Relaxed structures from a DFT study of an adatom of Ti on free-standing monolayer TiS3

They can include metastable forms and reference structures, such as a clean host or a free molecule. Learned potentials proposed many of the starting structures, and made any amorphous part.

A slab (S144Ti49), relaxed in HSE06:
193
Lattice="20.373 0 0 0 20.0266 0 0 0 22" pbc="T T F"
S 0 1.477 8.131
S 3.398 1.488 8.111
S 6.79 1.483 8.119
S 10.187 1.485 8.113
S 13.583 1.483 8.119
S 16.975 1.488 8.111
S 0 3.502 8.095
S 3.402 3.513 8.114
S 6.792 3.508 8.115
S 10.187 3.51 8.114
S 13.581 3.508 8.115
S 16.971 3.513 8.114
S 0 6.488 8.105
S 3.399 6.488 8.106
S 6.793 6.488 8.111
S 10.187 6.488 8.112
S 13.58 6.488 8.111
S 16.974 6.489 8.106
S 0 8.514 8.105
S 3.399 8.513 8.106
S 6.793 8.513 8.111
S 10.187 8.513 8.112
S 13.58 8.513 8.111
S 16.974 8.513 8.106
S 0 11.5 8.094
S 3.402 11.489 8.113
S 6.792 11.494 8.115
S 10.187 11.492 8.114
S 13.581 11.494 8.115
S 16.971 11.489 8.113
S 0 13.525 8.131
S 3.398 13.514 8.111
S 6.79 13.519 8.118
S 10.187 13.517 8.113
S 13.583 13.519 8.118
S 16.975 13.513 8.111
S 3.415 16.5 8.125
S 6.79 16.501 8.13
S 10.186 16.501 8.119
S 13.583 16.501 8.13
S 16.957 16.501 8.125
S 3.416 18.528 8.125
S 6.791 18.527 8.13
S 10.187 18.527 8.119
S 13.583 18.527 8.13
S 16.958 18.528 8.125
S 0 16.5 8.17
S 0 18.529 8.17
Ti 1.704 2.503 9.595
Ti 5.095 2.499 9.605
Ti 8.49 2.498 9.601
Ti 11.883 2.498 9.601
Ti 15.278 2.499 9.605
Ti 18.669 2.503 9.595
Ti 1.699 7.501 9.59
Ti 5.094 7.501 9.596
Ti 8.489 7.501 9.599
Ti 11.884 7.501 9.599
Ti 15.279 7.501 9.596
Ti 18.674 7.501 9.59
Ti 1.704 12.499 9.595
Ti 5.095 12.502 9.605
Ti 8.49 12.504 9.601
Ti 11.883 12.504 9.601
Ti 15.278 12.502 9.605
Ti 18.669 12.498 9.594
Ti 1.754 17.514 9.592
Ti 5.112 17.514 9.627
Ti 8.495 17.514 9.609
Ti 11.878 17.514 9.609
Ti 15.261 17.514 9.627
Ti 18.619 17.515 9.592
S 1.701 5.004 10.486
S 5.094 4.999 10.494
S 8.489 5 10.494
S 11.884 5 10.494
S 15.279 4.999 10.494
S 18.672 5.004 10.486
S 1.701 9.998 10.486
S 5.094 10.003 10.494
S 8.489 10.002 10.494
S 11.884 10.002 10.494
S 15.279 10.003 10.494
S 18.672 9.998 10.486
S 1.753 15.02 10.502
S 5.107 15.005 10.511
S 8.495 15.008 10.497
S 11.878 15.008 10.497
S 15.266 15.004 10.511
S 18.619 15.02 10.501
S 1.754 20.009 10.502
S 5.107 20.024 10.511
S 8.496 20.02 10.497
S 11.878 20.02 10.497
S 15.266 20.024 10.511
S 18.619 20.009 10.502
S 0 2.537 11.343
S 0 7.501 11.344
S 3.396 7.501 11.35
S 16.977 7.501 11.35
S 0 12.465 11.343
S 3.391 2.499 11.359
S 6.793 2.501 11.358
S 10.187 2.499 11.358
S 13.58 2.501 11.358
S 16.983 2.499 11.359
S 6.791 7.501 11.354
S 10.187 7.501 11.355
S 13.583 7.501 11.354
S 3.39 12.502 11.359
S 6.793 12.501 11.358
S 10.187 12.502 11.357
S 13.58 12.501 11.358
S 16.983 12.502 11.359
S 0 17.515 11.371
S 3.389 17.514 11.384
S 6.796 17.514 11.371
S 10.187 17.514 11.366
S 13.577 17.514 11.371
S 16.984 17.514 11.384
Ti 0 0.125 12.242
Ti 0 5.008 12.247
Ti 3.393 5.002 12.25
Ti 0 9.994 12.247
Ti 3.393 10 12.25
Ti 16.98 10 12.25
Ti -0.001 14.877 12.242
Ti 3.397 -0.001 12.265
Ti 6.8 0 12.256
Ti 13.573 0 12.256
Ti 16.976 -0.001 12.265
Ti 6.79 5 12.251
Ti 10.187 5 12.251
Ti 13.583 5 12.251
Ti 16.98 5.002 12.25
Ti 6.79 10.002 12.251
Ti 10.187 10.002 12.251
Ti 13.583 10.002 12.251
Ti 3.398 15.003 12.265
Ti 6.8 15.001 12.256
Ti 10.187 15.005 12.255
Ti 13.574 15.001 12.256
Ti 16.976 15.003 12.265
Ti 10.187 20.023 12.255
S 5.112 1.009 13.743
S 8.496 1.009 13.745
S 11.876 1.009 13.745
S 15.261 1.009 13.744
S 1.695 3.989 13.731
S 5.091 3.988 13.736
S 8.488 3.988 13.737
S 11.885 3.988 13.737
S 15.282 3.988 13.735
S 18.678 3.989 13.731
S 1.697 6.02 13.731
S 5.093 6.013 13.736
S 8.489 6.013 13.737
S 11.884 6.013 13.737
S 15.281 6.013 13.737
S 18.676 6.02 13.731
S 1.697 8.982 13.73
S 5.092 8.989 13.736
S 8.489 8.989 13.737
S 11.884 8.989 13.737
S 15.281 8.989 13.736
S 18.676 8.982 13.73
S 1.695 11.013 13.732
S 5.091 11.014 13.736
S 8.488 11.014 13.737
S 11.885 11.014 13.737
S 15.282 11.014 13.736
S 18.679 11.013 13.732
S 5.112 13.992 13.743
S 8.497 13.993 13.745
S 11.876 13.993 13.745
S 15.261 13.992 13.743
S 5.123 16.015 13.74
S 8.497 16.017 13.744
S 11.877 16.017 13.744
S 15.251 16.014 13.74
Ti 0 17.514 13.665
S 5.123 19.013 13.739
S 8.497 19.011 13.744
S 11.877 19.011 13.744
S 15.25 19.013 13.739
S 1.707 1.039 13.803
S 18.665 1.039 13.803
S 1.707 13.962 13.801
S 18.665 13.962 13.802
S 1.796 16.024 13.904
S 18.577 16.025 13.906
S 1.796 19.004 13.904
S 18.577 19.004 13.905

A slab (S144Ti49, charge -1, net moment 1 μB), relaxed in r2SCAN+rVV10:
193
Lattice="20.407 0 0 0 20.027 0 0 0 22" pbc="T T F"
S 0.001 1.48 7.703
S 3.416 1.485 7.714
S 16.991 1.485 7.713
S 0 3.515 7.663
S 3.426 3.521 7.72
S 16.981 3.521 7.72
S 0 6.485 7.708
S 3.407 6.485 7.709
S 6.809 6.476 7.731
S 10.204 6.476 7.739
S 13.598 6.475 7.732
S 17 6.485 7.708
S 0 8.52 7.692
S 3.412 8.521 7.708
S 6.812 8.512 7.726
S 10.204 8.511 7.737
S 13.596 8.511 7.726
S 16.996 8.521 7.709
S 0 11.488 7.693
S 3.411 11.488 7.708
S 6.811 11.497 7.726
S 10.203 11.497 7.737
S 13.595 11.496 7.727
S 16.995 11.488 7.708
S 0 13.524 7.708
S 3.407 13.524 7.709
S 6.809 13.533 7.732
S 10.204 13.533 7.739
S 13.598 13.532 7.731
S 17 13.524 7.709
S 0 16.494 7.666
S 3.426 16.489 7.721
S 16.981 16.489 7.72
S 0 18.529 7.706
S 3.415 18.525 7.717
S 16.992 18.525 7.717
S 6.803 1.463 7.769
S 10.203 1.466 7.77
S 13.603 1.462 7.77
S 6.81 3.498 7.759
S 10.204 3.501 7.77
S 13.597 3.498 7.758
S 6.809 16.51 7.76
S 10.203 16.508 7.77
S 13.597 16.51 7.759
S 6.803 18.546 7.77
S 10.204 18.542 7.77
S 13.604 18.545 7.769
Ti 1.701 2.516 9.195
Ti 18.706 2.516 9.194
Ti 1.7 7.508 9.206
Ti 5.099 7.501 9.222
Ti 8.502 7.495 9.239
Ti 11.906 7.495 9.239
Ti 15.309 7.5 9.221
Ti 18.707 7.508 9.206
Ti 1.7 12.501 9.206
Ti 5.099 12.508 9.222
Ti 8.501 12.513 9.239
Ti 11.906 12.513 9.239
Ti 15.308 12.507 9.222
Ti 18.707 12.5 9.206
Ti 1.701 17.493 9.197
Ti 18.706 17.493 9.197
Ti 5.09 2.494 9.254
Ti 8.499 2.485 9.27
Ti 11.908 2.485 9.27
Ti 15.317 2.494 9.253
Ti 5.09 17.515 9.255
Ti 8.499 17.523 9.27
Ti 11.908 17.523 9.27
Ti 15.317 17.514 9.254
S 1.699 5.006 10.102
S 5.099 4.998 10.133
S 8.503 4.992 10.146
S 11.904 4.992 10.146
S 15.308 4.998 10.132
S 18.708 5.006 10.101
S 1.7 10.004 10.1
S 5.104 10.004 10.114
S 8.504 10.004 10.126
S 11.903 10.004 10.126
S 15.303 10.004 10.114
S 18.707 10.004 10.1
S 1.699 15.002 10.102
S 5.099 15.01 10.133
S 8.503 15.016 10.146
S 11.904 15.016 10.146
S 15.308 15.01 10.133
S 18.708 15.002 10.102
S 1.743 20.018 10.092
S 18.664 20.018 10.091
S 5.054 20.018 10.189
S 8.494 20.018 10.174
S 11.913 20.018 10.174
S 15.353 20.018 10.188
S 0 2.528 10.918
S 0 17.482 10.922
S 3.381 2.509 10.994
S 6.788 2.491 11.026
S 10.204 2.49 11.034
S 13.62 2.491 11.025
S 17.026 2.509 10.994
S 0 7.515 10.959
S 3.401 7.507 10.973
S 6.797 7.501 10.996
S 10.204 7.499 11.004
S 13.61 7.5 10.996
S 17.007 7.507 10.973
S 0 12.493 10.959
S 3.401 12.501 10.973
S 6.797 12.508 10.996
S 10.204 12.509 11.004
S 13.61 12.507 10.996
S 17.006 12.5 10.973
S 3.381 17.499 10.996
S 6.788 17.517 11.026
S 10.203 17.518 11.034
S 13.619 17.517 11.026
S 17.026 17.499 10.995
Ti -0.001 20.018 11.736
Ti 0 5.018 11.901
Ti 3.365 5 11.898
Ti 6.786 5 11.901
Ti 10.204 4.999 11.909
Ti 13.622 4.999 11.901
Ti 17.043 4.999 11.898
Ti 0 10.003 11.882
Ti 3.385 10.004 11.878
Ti 6.794 10.004 11.884
Ti 10.204 10.004 11.891
Ti 13.613 10.004 11.884
Ti 17.022 10.003 11.878
Ti 0 14.988 11.9
Ti 3.365 15.008 11.898
Ti 6.786 15.009 11.901
Ti 10.203 15.01 11.91
Ti 13.621 15.009 11.901
Ti 17.041 15.008 11.898
Ti 6.764 20.018 11.925
Ti 10.204 20.018 11.934
Ti 13.643 20.018 11.925
Ti 3.31 20.019 11.998
Ti 17.098 20.02 11.998
S 18.797 1.349 13.282
S 1.609 1.35 13.282
S 1.7 6.106 13.319
S 18.707 6.105 13.318
S 1.699 13.9 13.317
S 18.708 13.901 13.319
S 1.613 18.662 13.291
S 18.795 18.664 13.288
S 5.056 1.009 13.443
S 8.485 1.008 13.428
S 11.922 1.008 13.428
S 15.351 1.009 13.443
S 1.67 3.999 13.419
S 5.085 3.984 13.395
S 8.496 3.986 13.409
S 11.912 3.986 13.409
S 15.323 3.983 13.396
S 18.737 3.997 13.417
S 5.087 6.018 13.397
S 8.496 6.021 13.403
S 11.911 6.021 13.403
S 15.321 6.018 13.396
S 1.698 8.972 13.371
S 5.094 8.986 13.381
S 8.499 8.986 13.389
S 11.907 8.987 13.39
S 15.312 8.986 13.381
S 18.709 8.972 13.372
S 1.698 11.034 13.373
S 5.095 11.022 13.38
S 8.5 11.021 13.389
S 11.909 11.021 13.389
S 15.313 11.021 13.38
S 18.709 11.034 13.372
S 5.087 13.99 13.398
S 8.496 13.987 13.403
S 11.91 13.988 13.403
S 15.32 13.99 13.398
S 1.671 16.005 13.419
S 5.086 16.024 13.395
S 8.496 16.022 13.409
S 11.912 16.022 13.409
S 15.322 16.024 13.395
S 18.736 16.006 13.419
S 5.056 19.001 13.443
S 8.485 19.001 13.428
S 11.923 19.001 13.428
S 15.352 19 13.442
Ti 0.001 20.016 14.337

A slab (S144Ti49, charge -1, net moment 1 μB), relaxed in r2SCAN+rVV10:
193
Lattice="20.407 0 0 0 20.027 0 0 0 22" pbc="T T F"
S 3.409 1.48 7.696
S 6.804 1.47 7.729
S 10.205 1.47 7.733
S 13.606 1.465 7.736
S 16.997 1.482 7.704
S 20.402 1.474 7.701
S 3.413 3.516 7.701
S 6.806 3.505 7.724
S 10.205 3.505 7.732
S 13.601 3.501 7.725
S 16.992 3.518 7.701
S 20.403 3.511 7.668
S 0.001 6.482 7.691
S 3.407 6.483 7.694
S 6.805 6.478 7.71
S 10.201 6.478 7.713
S 13.598 6.477 7.705
S 17.003 6.484 7.69
S 0.002 8.518 7.68
S 3.41 8.519 7.695
S 6.807 8.514 7.707
S 10.202 8.513 7.711
S 13.597 8.514 7.7
S 17.001 8.52 7.687
S 0.002 11.489 7.68
S 3.409 11.489 7.694
S 6.806 11.494 7.707
S 10.201 11.494 7.711
S 13.596 11.494 7.699
S 17.001 11.488 7.688
S 0.001 13.525 7.69
S 3.407 13.525 7.693
S 6.805 13.53 7.709
S 10.201 13.53 7.712
S 13.598 13.53 7.704
S 17.003 13.523 7.689
S 3.413 16.493 7.701
S 6.806 16.504 7.723
S 10.204 16.504 7.731
S 13.601 16.508 7.724
S 16.992 16.49 7.701
S 20.403 16.497 7.667
S 3.408 18.529 7.697
S 6.803 18.539 7.728
S 10.204 18.539 7.732
S 13.605 18.543 7.736
S 16.996 18.526 7.704
S 20.401 18.534 7.701
Ti 1.695 2.503 9.184
Ti 5.094 2.491 9.219
Ti 8.502 2.488 9.232
Ti 11.91 2.487 9.235
Ti 15.316 2.495 9.225
Ti 18.703 2.504 9.194
Ti 1.7 7.504 9.19
Ti 5.098 7.499 9.206
Ti 8.501 7.497 9.214
Ti 11.905 7.497 9.212
Ti 15.307 7.501 9.197
Ti 18.708 7.505 9.19
Ti 1.7 12.504 9.19
Ti 5.098 12.509 9.205
Ti 8.501 12.511 9.214
Ti 11.905 12.511 9.211
Ti 15.307 12.506 9.196
Ti 18.707 12.503 9.19
Ti 1.695 17.505 9.185
Ti 5.093 17.518 9.219
Ti 8.501 17.52 9.232
Ti 11.909 17.521 9.234
Ti 15.315 17.513 9.225
Ti 18.703 17.504 9.193
S 1.7 5.003 10.089
S 5.099 4.996 10.107
S 8.503 4.995 10.115
S 11.905 4.995 10.114
S 15.309 5.003 10.106
S 18.709 5.005 10.087
S 1.701 10.004 10.084
S 5.102 10.004 10.097
S 8.502 10.004 10.103
S 11.902 10.004 10.1
S 15.303 10.004 10.089
S 18.708 10.004 10.082
S 1.7 15.004 10.088
S 5.099 15.013 10.107
S 8.502 15.013 10.114
S 11.904 15.013 10.113
S 15.307 15.004 10.105
S 18.708 15.002 10.085
S 1.734 20.018 10.081
S 5.087 20.018 10.127
S 8.501 20.018 10.131
S 11.91 20.018 10.136
S 18.651 20.018 10.089
S 15.341 20.017 10.159
S 0.005 2.522 10.935
S 0.004 7.511 10.947
S 0.005 12.497 10.946
S 0.004 17.486 10.935
S 3.382 2.497 10.972
S 6.791 2.494 10.989
S 10.203 2.494 10.996
S 13.615 2.496 10.994
S 17.014 2.519 10.972
S 3.398 7.502 10.963
S 6.799 7.5 10.975
S 10.204 7.5 10.978
S 13.608 7.502 10.97
S 17.004 7.51 10.951
S 3.398 12.505 10.962
S 6.798 12.508 10.974
S 10.203 12.508 10.977
S 13.608 12.506 10.97
S 17.003 12.499 10.951
S 3.382 17.511 10.972
S 6.79 17.515 10.989
S 10.202 17.515 10.996
S 13.614 17.512 10.993
S 17.013 17.488 10.972
Ti 20.383 20.018 11.803
Ti 3.377 4.992 11.872
Ti 6.792 4.996 11.873
Ti 10.205 4.997 11.878
Ti 13.619 5 11.873
Ti 17.034 5.005 11.877
Ti 20.399 5.008 11.877
Ti 3.389 10.004 11.859
Ti 6.796 10.004 11.864
Ti 10.204 10.004 11.866
Ti 13.611 10.004 11.859
Ti 17.018 10.004 11.856
Ti 20.404 10.004 11.86
Ti 3.378 15.016 11.871
Ti 6.792 15.013 11.873
Ti 10.205 15.011 11.878
Ti 13.618 15.008 11.872
Ti 17.032 15.001 11.874
Ti 20.401 14.998 11.874
Ti 3.336 20.019 11.89
Ti 6.773 20.018 11.884
Ti 10.204 20.017 11.894
Ti 13.64 20.017 11.891
Ti 17.094 20.018 11.971
S 18.721 1.391 13.27
S 1.696 6.05 13.338
S 18.708 6.12 13.288
S 18.708 13.889 13.288
S 1.696 13.959 13.339
S 18.721 18.619 13.278
S 5.069 1.006 13.388
S 8.489 1.007 13.39
S 11.912 1.007 13.393
S 15.323 1.006 13.417
S 1.649 1.182 13.376
S 1.688 3.969 13.373
S 5.095 3.979 13.373
S 8.501 3.982 13.379
S 11.912 3.984 13.378
S 15.319 3.984 13.369
S 18.727 4.029 13.422
S 5.089 6.014 13.37
S 8.497 6.017 13.375
S 11.907 6.019 13.375
S 15.314 6.019 13.376
S 1.697 8.978 13.354
S 5.096 8.986 13.362
S 8.501 8.987 13.367
S 11.908 8.986 13.365
S 15.31 8.987 13.358
S 18.707 8.975 13.353
S 1.697 11.031 13.352
S 5.096 11.021 13.363
S 8.501 11.022 13.367
S 11.907 11.021 13.365
S 15.31 11.022 13.356
S 18.707 11.033 13.354
S 5.09 13.994 13.369
S 8.497 13.992 13.375
S 11.907 13.989 13.374
S 15.313 13.989 13.375
S 1.687 16.038 13.37
S 5.094 16.029 13.373
S 8.501 16.027 13.378
S 11.911 16.024 13.378
S 15.318 16.024 13.367
S 18.726 15.98 13.414
S 1.648 18.831 13.375
S 5.067 19.003 13.387
S 8.488 19.001 13.39
S 11.911 19.001 13.393
S 15.322 19.001 13.416
Ti 20.187 20.019 14.333

A slab (S144Ti49, charge -1, net moment 3 μB), relaxed in r2SCAN+rVV10:
193
Lattice="20.407 0 0 0 20.027 0 0 0 22" pbc="T T F"
S 0.006 1.481 7.683
S 3.415 1.485 7.694
S 6.804 1.466 7.732
S 10.202 1.47 7.728
S 13.601 1.472 7.721
S 16.995 1.483 7.686
S 0.004 3.516 7.66
S 3.421 3.52 7.696
S 6.808 3.501 7.722
S 10.202 3.505 7.727
S 13.598 3.507 7.717
S 16.991 3.519 7.693
S -0.001 6.485 7.687
S 3.404 6.486 7.686
S 6.809 6.478 7.7
S 10.206 6.478 7.708
S 13.601 6.479 7.705
S 17 6.485 7.69
S -0.001 8.52 7.677
S 3.407 8.521 7.684
S 6.811 8.514 7.696
S 10.205 8.514 7.707
S 13.6 8.515 7.703
S 16.997 8.52 7.69
S -0.002 11.489 7.677
S 3.407 11.488 7.684
S 6.812 11.494 7.696
S 10.206 11.494 7.707
S 13.6 11.494 7.703
S 16.997 11.489 7.69
S -0.001 13.524 7.687
S 3.405 13.523 7.686
S 6.809 13.53 7.7
S 10.206 13.53 7.708
S 13.602 13.529 7.705
S 17 13.525 7.69
S 0.004 16.493 7.66
S 3.42 16.488 7.696
S 6.808 16.507 7.722
S 10.202 16.503 7.727
S 13.598 16.502 7.717
S 16.991 16.491 7.693
S 0.006 18.528 7.683
S 3.415 18.524 7.695
S 6.804 18.543 7.732
S 10.203 18.538 7.727
S 13.601 18.537 7.721
S 16.996 18.527 7.686
Ti 1.709 2.512 9.182
Ti 5.099 2.498 9.222
Ti 8.501 2.489 9.231
Ti 11.903 2.49 9.228
Ti 15.307 2.496 9.212
Ti 18.707 2.511 9.173
Ti 1.701 7.507 9.186
Ti 5.103 7.502 9.193
Ti 8.503 7.498 9.209
Ti 11.905 7.498 9.211
Ti 15.306 7.5 9.202
Ti 18.705 7.506 9.186
Ti 1.701 12.502 9.186
Ti 5.103 12.506 9.193
Ti 8.504 12.511 9.209
Ti 11.905 12.51 9.211
Ti 15.306 12.508 9.202
Ti 18.705 12.503 9.186
Ti 1.709 17.496 9.182
Ti 5.099 17.51 9.222
Ti 8.501 17.52 9.231
Ti 11.903 17.518 9.228
Ti 15.307 17.513 9.212
Ti 18.707 17.499 9.174
S 1.7 5.003 10.083
S 5.101 5.001 10.104
S 8.503 4.994 10.112
S 11.904 4.993 10.112
S 15.306 4.994 10.103
S 18.706 5 10.085
S 1.7 10.004 10.08
S 5.105 10.004 10.087
S 8.506 10.004 10.097
S 11.904 10.004 10.1
S 15.304 10.004 10.094
S 18.705 10.005 10.082
S 1.701 15.006 10.083
S 5.101 15.007 10.103
S 8.504 15.015 10.112
S 11.904 15.015 10.112
S 15.307 15.014 10.103
S 18.706 15.009 10.085
S 1.749 20.018 10.072
S 8.497 20.018 10.131
S 11.912 20.018 10.125
S 15.326 20.018 10.115
S 18.688 20.018 10.067
S 5.062 20.018 10.154
S 20.403 2.518 10.919
S 3.405 7.509 10.949
S 20.403 7.511 10.944
S 3.405 12.5 10.948
S 20.403 12.498 10.944
S 20.404 17.491 10.919
S 3.395 2.512 10.97
S 6.795 2.492 10.994
S 10.205 2.49 10.996
S 13.614 2.49 10.987
S 17.02 2.492 10.967
S 6.799 7.501 10.968
S 10.204 7.5 10.976
S 13.608 7.5 10.973
S 17.009 7.502 10.96
S 6.8 12.507 10.968
S 10.204 12.509 10.976
S 13.608 12.509 10.973
S 17.009 12.507 10.96
S 3.395 17.496 10.97
S 6.796 17.516 10.994
S 10.205 17.518 10.996
S 13.614 17.519 10.987
S 17.02 17.517 10.967
Ti 0.024 20.017 11.715
Ti 0.006 5.021 11.868
Ti 3.38 5.012 11.871
Ti 6.793 5.003 11.872
Ti 10.202 4.999 11.877
Ti 13.611 4.999 11.871
Ti 17.023 4.998 11.866
Ti 0.003 10.005 11.857
Ti 3.393 10.004 11.854
Ti 6.798 10.004 11.857
Ti 10.203 10.004 11.865
Ti 13.609 10.004 11.862
Ti 17.014 10.005 11.856
Ti 0.007 14.988 11.868
Ti 3.381 14.996 11.871
Ti 6.794 15.005 11.871
Ti 10.203 15.009 11.877
Ti 13.612 15.01 11.871
Ti 17.023 15.011 11.866
Ti 6.787 20.017 11.891
Ti 10.204 20.018 11.894
Ti 13.614 20.018 11.884
Ti 17.015 20.018 11.867
Ti 3.353 20.018 11.956
S 18.797 1.183 13.339
S 1.669 1.39 13.25
S 1.702 6.124 13.288
S 18.709 6.052 13.34
S 1.702 13.884 13.288
S 18.71 13.957 13.34
S 1.668 18.618 13.251
S 18.796 18.827 13.341
S 5.08 1.009 13.411
S 8.497 1.008 13.394
S 11.921 1.009 13.391
S 15.349 1.009 13.382
S 1.678 4.044 13.418
S 5.088 3.987 13.366
S 8.496 3.986 13.379
S 11.907 3.984 13.378
S 15.313 3.982 13.37
S 18.721 3.98 13.367
S 5.095 6.022 13.376
S 8.501 6.021 13.376
S 11.91 6.019 13.376
S 15.316 6.017 13.369
S 1.7 8.978 13.354
S 5.097 8.987 13.356
S 8.5 8.987 13.364
S 11.906 8.987 13.367
S 15.311 8.987 13.361
S 18.71 8.98 13.352
S 1.7 11.031 13.354
S 5.097 11.022 13.356
S 8.499 11.022 13.364
S 11.906 11.022 13.367
S 15.31 11.022 13.361
S 18.709 11.028 13.353
S 5.095 13.986 13.376
S 8.501 13.987 13.376
S 11.91 13.99 13.376
S 15.316 13.992 13.369
S 1.679 15.964 13.417
S 5.089 16.021 13.366
S 8.496 16.022 13.378
S 11.907 16.025 13.378
S 15.313 16.027 13.37
S 18.721 16.028 13.367
S 5.079 18.999 13.411
S 8.497 19 13.394
S 11.921 19 13.392
S 15.35 19 13.382
Ti 0.235 20.018 14.34

A slab (S144Ti49, charge -1, net moment 3 μB), relaxed in r2SCAN+rVV10:
193
Lattice="20.407 0 0 0 20.027 0 0 0 22" pbc="T T F"
S 0.001 1.481 8.112
S 3.402 1.484 8.105
S 6.803 1.48 8.108
S 10.204 1.479 8.107
S 13.606 1.48 8.108
S 17.007 1.484 8.105
S 0 3.517 8.092
S 3.408 3.52 8.103
S 6.805 3.516 8.108
S 10.204 3.515 8.108
S 13.603 3.516 8.108
S 17 3.519 8.104
S 0 6.483 8.096
S 3.403 6.483 8.097
S 6.804 6.483 8.1
S 10.204 6.483 8.1
S 13.604 6.483 8.1
S 17.005 6.483 8.098
S 0 8.518 8.096
S 3.403 8.518 8.097
S 6.804 8.518 8.1
S 10.204 8.518 8.1
S 13.605 8.518 8.1
S 17.005 8.518 8.097
S 0 11.485 8.092
S 3.408 11.482 8.103
S 6.805 11.486 8.108
S 10.205 11.487 8.108
S 13.604 11.486 8.108
S 17.001 11.482 8.104
S 0.001 13.52 8.112
S 3.403 13.517 8.105
S 6.803 13.521 8.108
S 10.205 13.522 8.107
S 13.606 13.521 8.107
S 17.007 13.518 8.105
S 3.42 16.494 8.115
S 6.805 16.496 8.121
S 10.204 16.496 8.115
S 13.604 16.496 8.122
S 16.988 16.494 8.116
S 3.422 18.535 8.115
S 6.806 18.533 8.121
S 10.205 18.533 8.115
S 13.605 18.533 8.122
S 16.989 18.535 8.116
S 0.001 16.494 8.159
S 0.002 18.534 8.158
Ti 1.708 2.511 9.602
Ti 5.107 2.503 9.611
Ti 8.506 2.498 9.612
Ti 11.903 2.498 9.612
Ti 15.301 2.502 9.612
Ti 18.701 2.511 9.603
Ti 1.702 7.501 9.601
Ti 5.104 7.501 9.603
Ti 8.504 7.501 9.605
Ti 11.904 7.501 9.605
Ti 15.304 7.501 9.604
Ti 18.706 7.501 9.601
Ti 1.708 12.491 9.602
Ti 5.107 12.499 9.611
Ti 8.506 12.503 9.611
Ti 11.903 12.503 9.612
Ti 15.302 12.499 9.612
Ti 18.701 12.491 9.603
Ti 1.761 17.514 9.594
Ti 5.126 17.514 9.631
Ti 8.511 17.514 9.621
Ti 11.898 17.514 9.621
Ti 15.284 17.514 9.631
Ti 18.649 17.514 9.594
S 1.702 5 10.499
S 5.102 4.999 10.501
S 8.504 4.999 10.501
S 11.904 4.999 10.501
S 15.306 4.999 10.502
S 18.706 5 10.499
S 1.702 10.001 10.499
S 5.102 10.002 10.501
S 8.504 10.003 10.501
S 11.904 10.003 10.501
S 15.306 10.003 10.502
S 18.706 10.002 10.5
S 1.724 15.017 10.514
S 5.111 15.006 10.51
S 8.507 15.01 10.506
S 11.903 15.009 10.506
S 15.298 15.005 10.511
S 18.687 15.018 10.516
S 1.723 20.011 10.514
S 5.111 20.023 10.51
S 8.507 20.019 10.506
S 11.903 20.019 10.507
S 15.298 20.023 10.511
S 18.687 20.01 10.516
S 0.001 2.522 11.361
S 3.4 2.498 11.377
S 6.803 2.499 11.378
S 10.204 2.497 11.378
S 13.605 2.499 11.379
S 17.009 2.497 11.377
S 0.001 7.501 11.366
S 3.402 7.501 11.37
S 6.803 7.501 11.372
S 10.204 7.501 11.373
S 13.605 7.501 11.372
S 17.006 7.501 11.37
S 0.002 12.479 11.362
S 3.4 12.504 11.377
S 6.804 12.503 11.378
S 10.204 12.504 11.378
S 13.605 12.503 11.378
S 17.009 12.504 11.377
S 0.002 17.516 11.385
S 3.396 17.514 11.399
S 6.803 17.514 11.392
S 10.204 17.514 11.388
S 13.606 17.514 11.392
S 17.014 17.514 11.4
Ti 0.003 0.108 12.237
Ti 0.004 14.892 12.237
Ti 3.429 0.005 12.277
Ti 6.811 0.004 12.276
Ti 13.597 0.003 12.277
Ti 16.98 0.004 12.277
Ti 0.001 5.011 12.273
Ti 3.401 5.004 12.27
Ti 6.804 5.002 12.268
Ti 10.204 5.001 12.268
Ti 13.604 5.002 12.268
Ti 17.007 5.004 12.271
Ti 0.001 9.991 12.273
Ti 3.401 9.997 12.27
Ti 6.804 10 12.268
Ti 10.204 10 12.268
Ti 13.604 10 12.268
Ti 17.007 9.997 12.271
Ti 3.429 14.996 12.276
Ti 6.811 14.998 12.276
Ti 10.204 15.004 12.274
Ti 13.597 14.998 12.277
Ti 16.98 14.996 12.276
Ti 10.204 20.025 12.274
Ti 0.002 17.514 13.671
S 5.11 1.015 13.793
S 8.508 1.014 13.784
S 11.9 1.015 13.784
S 15.298 1.015 13.793
S 1.674 1.063 13.795
S 18.734 1.063 13.793
S 1.701 3.985 13.774
S 5.102 3.984 13.771
S 8.503 3.984 13.773
S 11.905 3.984 13.773
S 15.306 3.984 13.771
S 18.707 3.985 13.775
S 1.7 6.03 13.767
S 5.102 6.019 13.772
S 8.503 6.019 13.771
S 11.904 6.019 13.771
S 15.306 6.019 13.773
S 18.707 6.03 13.767
S 1.701 8.971 13.766
S 5.103 8.983 13.773
S 8.504 8.983 13.771
S 11.905 8.983 13.772
S 15.306 8.982 13.772
S 18.707 8.971 13.766
S 1.701 11.016 13.775
S 5.102 11.018 13.771
S 8.503 11.018 13.773
S 11.905 11.018 13.773
S 15.306 11.017 13.772
S 18.707 11.016 13.776
S 1.675 13.937 13.796
S 18.735 13.938 13.794
S 5.111 13.986 13.793
S 8.509 13.987 13.784
S 11.901 13.987 13.784
S 15.299 13.986 13.792
S 5.129 16.019 13.78
S 8.51 16.021 13.78
S 11.899 16.021 13.781
S 15.28 16.019 13.78
S 5.13 19.009 13.78
S 8.51 19.007 13.78
S 11.9 19.007 13.781
S 15.28 19.009 13.78
S 1.784 16.016 13.905
S 18.627 16.016 13.906
S 1.784 19.011 13.907
S 18.627 19.012 13.908
